Formula, Space group, Case, Theory, Remark, Result
Rh, "Fm-3m, No. 225", mode I cleavage on (110), r2SCAN meta-GGA, this method missed its lab check; r2SCAN probably overstates the clean faces' magnetism; leaves out plastic flow and lattice trapping, Griffith K_Ic for the least tough crack-front direction 1.49 MPa m^0.5; Griffith fracture toughness K_Ic (max. over crack front orientations) 1.57 MPa m^0.5
surface-bound SiH on the Si-terminated (112) plane of tetragonal-phase MoSi2, -, periodic surface cell of 1.24 square nanometres, rev-vdW-DF2, not checked against measurements; lies above a mixture of thinner and denser layers in rev-vdW-DF2, "average formation energy per adsorbate at a coverage of 2.4 nm⁻², relative to gas-phase SiH4 and H2 -0.23 eV"
(01-12) GaF3 at the fivefold site, -, "top Ga atom (originally bonded to 5 F) carrying 3 Cl (the surface has 3 F fewer), in-plane supercell area: 2.01 nm2", r²SCAN+rVV10, a state may be metastable, atomic charge of Ga from Bader analysis 1.88 e; total Bader charge on the ligands -1.62 e; outward displacement of the Ga atom 2.45 angstrom; shortest bond length between the Ga atom and the surface 1.86 angstrom; number of surface atoms still bonded to the Ga atom 2
a-In–Ga–Zn–O with cation ratio In:Ga:Zn = 4:2:3, -, "O atom (bonded to 1 In and 2 Ga; 2.75 Å from the defect) at interstitial H (charge -1; as a hydroxyl; nearest metals Ga at 2.2 Å, Zn at 2.2 Å, Ga at 2.5 Å, Zn at 2.6 Å and In at 3.1 Å)", r2SCAN meta-GGA, "not checked against measurements; a learned potential made the glass; metals trap two of the electrons, and in HSE06 such forms are almost never as stable as charge +1; includes a lasting rearrangement of the glass; without the cell's charged background, about 0.2 eV higher per unit of positive charge; with the core hole its sign may differ", initial-state ΔBE(O 1s) vs. the O mean in the defect-free film 0.34 eV; defect-induced initial-state shift in the O 1s binding energy of the same atom -0.27 eV
gaseous RhH(CO), -, name: carbonylhydridorhodium, B2GP-PLYP-D3(BJ)//ωB97X-D3(BJ), not checked against measurements; an electronic state is unsure, E(neutral) − E(anion) with both at the neutral equilibrium geometry 0.55 eV
an adatom of Co on free-standing monolayer h-BN, -, -, dielectric-dependent range-separated hybrid r²SCAN, the conduction band edge is a weakly bound state; such values missed their lab check, E_CBM - E(+1/0) 4.66 eV; E_CBM - E(0/-1) 1.43 eV
SiBr3N(CH3)2 adsorbed on Si-terminated t-WSi2(112), -, -, r²SCAN+rVV10//rev-vdW-DF2, the same calculation in rev-vdW-DF2 missed its lab check, "adsorption energy ΔE_ads (exothermic negative) -1.13 eV; E_form relative to CH4, NH3, SiH4, HBr and H2 gases -1.98 eV"
isolated neutral C–F diatomic system, -, "lowest electronic state found, classical scattering, repulsive part of the potential, vs. center-of-mass energy", scalar-relativistic CCSD(T), not checked against measurements, σMT(E = 100 eV) 1.17 Å²; σMT(E = 300 eV) 0.661 Å²; σMT(E = 1000 eV) 0.258 Å²; σMT(E = 3000 eV) 0.0853 Å²
pseudomorphic Pd on monolayer WSe2, -, -, rev-vdW-DF2, the same calculation in r2SCAN+rVV10 missed its lab check on wetting, "ΔE per atom for adding monolayer 1 from unstrained bulk metal (< 0 for wetting) 1.55 eV; energy per atom to add ML 2, referenced to strain-free bulk metal 0.49 eV; energy per atom to add ML 3, referenced to strain-free bulk metal 0.26 eV; surface energy change Δγ at 1 ML, with the film metal referenced to its bulk 2.63 J/m2; Eb(1 ML) = (E_slab + N E_atom − EML/slab)/N 2.47 eV"
N vacancy near the interface of a Si3N4 layer on the polar faces of Al0.25Ga0.75N, -, "1.2 Å into the amorphous Si3N4 from interface 1, the metal face, (0001), of Al0.25Ga0.75N against Si3N4, at a site bonded to 1 Ga + 2 Si, Fermi level at the VBM of Al0.25Ga0.75N, against N2 molecules", HSE06 hybrid DFT, one site in one model; not checked against measurements, E_form(q = +3) -0.90 eV; E_form(q = +2) 0.45 eV; E_form(q = +1) 1.17 eV; E_form(q = 0) 4.10 eV; E_form(q = -1) 7.25 eV
host-network oxygen near the interface of a-InGaZn4O7 covered by a-HfO2, -, "5.5 Å into the amorphous HfO2 from interface 2, total charge +1, reaction: among the atoms of O-H, a step that breaks O-H, O-Hf, Hf-H and Hf-O and forms Ga-O, O-Hf, O-Hf, Hf-O, Hf-O, Hf-O and O-H", r2SCAN meta-GGA, one path at one site in one model; not checked against measurements, reaction energy -1.32 eV
"MgCp2 adsorbed on TiN(111), with a full layer of NH in the places of the next N", -, "adsorbed without dissociation, 1.08/nm²", r²SCAN+rVV10, an idealized termination, adsorbate net charge from Bader analysis -0.01 e; ΔΦ 0.08 eV
amorphous In-Ga-Zn oxide (In:Ga:Zn = 1:3:6), -, "H atom (neighbours Zn at 1.65 Å (which has 3 O), In at 1.92 Å (5 O); nearest O at 2.50 and 2.55 Å) at an O vacancy holding one H (charge -1; as H on metal; the missing O was bonded to 1 In, 2 Ga and 1 Zn; nearest metals Ga at 1.7 Å, Ga at 1.7 Å, Zn at 1.9 Å, In at 2.6 Å and Ga at 3.2 Å)", LAK on r²SCAN geometries, "such values missed their lab check, which had only other elements; a learned potential made the glass; metals trap two of the electrons, and in HSE06 such forms are almost never as stable as charge +1", quadrupolar coupling C_Q(²H) 0.080 MHz; ηQ 0.09
the gas-phase dissociation MeCHO → CH3CO + H, -, parent molecule: acetaldehyde, B2GP-PLYP-D3(BJ)//ωB97X-D3(BJ), not checked against measurements, bond dissociation energy D_0 3.67 eV
VSi2 (vanadium silicide), "P6222, No. 180", "randomly distributed substitutional V on Si sites, 5% of Si sites, equivalent to 3.2 per 100 total lattice sites, no thermal vibrations, isotropic average", PBEsol + Kubo-Greenwood, "not checked against measurements; may be somewhat high, as the method gives the perfect crystal a resistivity too; the host has few or slow carriers, so it may be off severalfold", residual electrical resistivity 123 μΩ-cm; concentration-normalised residual resistivity of the defects 39 μΩ cm per % of sites
beta-Ga2O3, C2/m, "Zr on Ga's site next to interstitial O, charge +1, at a 6-fold site of Ga and a 3-fold site of O, C1 symmetry", PBEsol at r²SCAN's lattice, the structure may be metastable in r2SCAN, "d(O–O) at the defect (80-site cell, 1 k-point) 1.531 angstrom"